Calculated properties

| crystal | system | functional | remark | EB(C 1s) (adsorbate-free surface E_vac = 0, calibrated to one experimental line) [eV] |
|---|---|---|---|---|
| α-cristobalite SiO₂(101) surface with 4.9 single silanol groups per nm² | C atom (in C7H11Ru; bonded to H, 2 C and Ru) of the adsorbed product of the step O-H* + Ru(EtCp)(dmpd) → O-Ru(dmpd)* + EtCpH (dmpd = 2,4-dimethylpentadienyl), adsorbate coverage of 0.61 per nm² | PBEsol ΔSCF on r2SCAN+rVV10 geometries | its lab check passed, but had no case like this; the product may have lower forms | 290.66 |